Calculated properties

r2SCAN gives indium incorporated on the ruthenium sublattice in Ca2Ru2O7 [I41/amd] (1 out of 8) a lattice constant a of 7.240 Å, a lattice parameter c of 10.25 Å, an average of the 6 shortest interatomic distances from the doping site of 2.126 Å and a relative variation of the volume per atom of 1.877 %.
r2SCAN gives fluorine incorporated on the nitrogen sublattice (site 1 of 2) in Ti4CN3 [Cmmm] (8.33% F doping) a lattice constant a of 6.065 Å, a cell length b of 8.565 Å, a lattice parameter c of 3.022 Å, an average of the 6 shortest interatomic distances from the doping site of 2.303 Å and a relative variation of the volume per atom of 1.383 %.
r2SCAN predicts that ScTiPd6 [P4/mmm] has a lattice constant a of 3.933 Å and a lattice parameter c of 7.862 Å.
r2SCAN predicts that rhenium incorporated on the molybdenum sublattice in beta-MoSi2 [P6222] (1 out of 9) has a lattice constant a of 4.578 Å, a lattice parameter c of 6.584 Å, an average of the 10 shortest interatomic distances from the doping site of 2.614 Å and a relative variation of the volume per atom of -0.227 %.
PBEsol predicts that sulfur incorporated on the oxygen sublattice (4-fold site) in hexagonal Gd2O3 [P-3m1] (1 out of 18) has a lattice constant a of 3.772 Å, a lattice parameter c of 5.858 Å, an average of the 4 shortest interatomic distances from the doping site of 2.574 Å and a relative variation of the volume per atom of 4.243 %.
r2SCAN predicts that Y6Ag6Al15Ge [P1] has a lattice constant a of 8.277 Å, a cell length b of 8.307 Å and a lattice parameter c of 8.712 Å.
r2SCAN+D3(BJ) predicts that BiSbSe3 [Pmn21] has a lattice constant a of 4.048 Å, a cell length b of 12.05 Å and a lattice parameter c of 11.53 Å.
PBEsol gives palladium incorporated on the iridium sublattice (next to 3 Co and 9 Ir) in Ir3Co [C2/m] (1 out of 27) a lattice constant a of 4.638 Å, a cell length b of 2.677 Å, a lattice parameter c of 8.701 Å, an average of the 12 shortest interatomic distances from the doping site of 2.684 Å and a relative variation of the volume per atom of 0.105 %.
r2SCAN+D3(BJ) predicts that lithium incorporated on the magnesium sublattice in MgVI4 [R-3m] (1 out of 4) has a lattice constant a of 4.098 Å, a lattice parameter c of 40.29 Å, an average of the 6 shortest interatomic distances from the doping site of 2.918 Å and a relative variation of the volume per atom of -2.442 %.
r2SCAN predicts that tantalum incorporated on the titanium sublattice in TiCuAl2 [Cm] (1 out of 9) has a lattice constant a of 4.842 Å, a cell length b of 2.799 Å, a lattice parameter c of 9.022 Å, an average of the 12 shortest interatomic distances from the doping site of 2.788 Å and a relative variation of the volume per atom of 0.287 %.
r2SCAN predicts that MgCd3S3Te [Cm] has a lattice constant a of 27.81 Å, a cell length b of 4.250 Å and a lattice parameter c of 7.330 Å.
r2SCAN predicts that hafnium incorporated on the lutetium sublattice in Lu2Ti2O7 [C2/m] (1 out of 6) has a lattice constant a of 6.540 Å, a cell length b of 9.177 Å, a lattice parameter c of 5.238 Å, an average of the 6 shortest interatomic distances from the doping site of 2.101 Å and a relative variation of the volume per atom of -0.935 %.
r2SCAN+rVV10 gives PdSe2 [P21/c] a lattice constant a of 4.176 Å, a cell length b of 5.723 Å, a lattice parameter c of 5.881 Å and an interaxial angle β in the conventional cell of 110.7 degrees.
PBEsol gives scandium incorporated on the yttrium sublattice in YCu2Zn3 [P6/mmm] (1 out of 6) a lattice constant a of 5.056 Å, a lattice parameter c of 4.117 Å, an average of the 18 shortest interatomic distances from the doping site of 3.117 Å and a relative variation of the volume per atom of -0.906 %.
r2SCAN predicts that Pb substituting for Al in BaMgPdAl [R3m] (1 in 8) has a lattice constant a of 4.540 Å, a lattice parameter c of 18.53 Å, an average of the 6 shortest interatomic distances from the doping site of 2.927 Å and a relative variation of the volume per atom of 0.803 %.
HSE06 gives arsenic incorporated on the tellurium sublattice (2-fold site) in Ga2Te3 [I41md] (1 out of 18) a lattice constant a of 7.727 Å, a lattice parameter c of 12.04 Å, an average of the 2 shortest interatomic distances from the doping site of 2.460 Å and a relative variation of the volume per atom of -0.453 %.
r2SCAN predicts that Ir5Ge7 [I4mm] has a lattice constant a of 8.029 Å and a lattice parameter c of 6.135 Å.
r2SCAN+D3(BJ) gives ZrSnSe4 [P-1] a lattice constant a of 3.792 Å, a cell length b of 6.610 Å, a lattice parameter c of 6.682 Å, a calculated density of 5.505 g/cm3, an average distance from each atom to its closest neighbor of 2.689 Å and a Zr–neighbour distance averaged over the 6 closest atoms of 2.704 Å.
PBEsol predicts that LaZr2Sn [Cmcm] has a lattice constant a of 4.419 Å, a cell length b of 21.97 Å, a lattice parameter c of 4.390 Å, a calculated density of 6.857 g/cm3, an average distance from each atom to its closest neighbor of 3.148 Å and a shortest interatomic distance of 3.114 Å.
r2SCAN predicts that RbTlClBr [P4/mmm] has a lattice constant a of 4.735 Å and a lattice parameter c of 6.615 Å.
r2SCAN gives tin incorporated on the antimony sublattice in B5As3Sb2 [C2] (1 out of 6) a lattice constant a of 11.07 Å, a cell length b of 4.969 Å, a lattice parameter c of 7.845 Å, an average of the 4 shortest interatomic distances from the doping site of 2.261 Å and a relative variation of the volume per atom of -0.054 %.
r2SCAN predicts that Hf3ZrC2N2 [C2/m] has a lattice constant a of 10.79 Å, a cell length b of 3.255 Å and a lattice parameter c of 5.638 Å.
r2SCAN+D3(BJ) predicts that sulfur incorporated on the tellurium sublattice (next to 3 Sb) in BiSb2Te3 [P-3m1] (1 out of 24) has a lattice constant a of 4.326 Å, a lattice parameter c of 24.35 Å, an average of the 3 shortest interatomic distances from the doping site of 2.708 Å and a relative variation of the volume per atom of -0.782 %.
r2SCAN predicts that As substituting for N (next to 1 Ge and 3 Si) in ZrGe2Si3N8 [Imm2] (1 in 16) has a lattice constant a of 5.810 Å, a cell length b of 5.979 Å, a lattice parameter c of 8.352 Å, an average of the 4 shortest interatomic distances from the doping site of 2.283 Å and a relative variation of the volume per atom of 6.009 %.
r2SCAN gives Pd2Cu3 [C2/m] a lattice constant a of 8.234 Å, a cell length b of 3.748 Å and a lattice parameter c of 5.833 Å.
r2SCAN gives gallium incorporated on the silicon sublattice (site 1 of 2) in y-Y2Si2O7 (1 out of 8) a lattice constant a of 5.075 Å, a cell length b of 8.058 Å, a lattice parameter c of 7.388 Å, an average of the 4 shortest interatomic distances from the doping site of 1.824 Å and a relative variation of the volume per atom of 1.029 %.
r2SCAN gives Mn4FeGe3 [P-31m] a lattice constant a of 7.195 Å and a lattice parameter c of 4.952 Å.
PBEsol gives CsYIn2Cl6 [R3] a lattice constant a of 7.761 Å and a lattice parameter c of 19.80 Å.
PBEsol predicts that lutetium incorporated on the lanthanum sublattice in orthorhombic LaYO3 [Pnma] (1 out of 8) has a lattice constant a of 6.019 Å, a cell length b of 8.454 Å, a lattice parameter c of 5.808 Å, an average of the 6 shortest interatomic distances from the doping site of 2.355 Å and a relative variation of the volume per atom of -1.179 %.
r2SCAN predicts that Sc2CoSiGe [C2/m] has a lattice constant a of 9.899 Å, a cell length b of 3.950 Å, a lattice parameter c of 9.538 Å, a calculated density of 5.074 g/cm3, an average distance from each atom to its closest neighbor of 2.481 Å and an interaxial angle β in the conventional cell of 118.8 degrees.
r2SCAN gives HfSn2GeO8 [Immm] a lattice constant a of 6.265 Å, a cell length b of 6.629 Å and a lattice parameter c of 6.671 Å.
r2SCAN gives molybdenum incorporated on the palladium sublattice (10-fold site) in Pd3S [Cmcm] (1 out of 24) a lattice constant a of 7.464 Å, a cell length b of 5.375 Å, a lattice parameter c of 6.266 Å, an average of the 2 shortest interatomic distances from the doping site of 2.357 Å and a relative variation of the volume per atom of -0.417 %.